{"compound": "Zr3Ir2RhAl3", "space_group": "P31m, #157", "system": "neutral aluminum vacancy (VAl), calculated in a cell of 27 atoms", "method": "r²SCAN", "mean outward shift of the defect site's first shell of neighbours [Å]": 0.008, "largest shift of a host atom [Å]": 0.208}
{"compound": "Ga4Se3S", "space_group": "P-6m2", "system": "neutral Se vacancy (site 3 of 3), 48-atom cell", "method": "r2SCAN+D3(BJ)", "mean outward shift of the defect site's first shell of neighbours [Å]": -0.350, "largest shift of a host atom [Å]": 0.352}
{"compound": "Zr2TiC2", "space_group": "C2/m, #12", "system": "neutral zirconium vacancy (VZr) (5-fold site), calculated in a cell of 30 atoms", "method": "r²SCAN", "mean outward shift of the defect site's first shell of neighbours [Å]": 0.133, "largest shift of a host atom [Å]": 0.202}
{"compound": "Zn4HfSnO8", "space_group": "P2/m, #10", "system": "neutral oxygen vacancy (VO) (next to 2 Hf and 2 Zn), calculated in a cell of 28 atoms", "method": "r²SCAN", "mean outward shift of the defect site's first shell of neighbours [Å]": -0.169, "largest shift of a host atom [Å]": 1.034}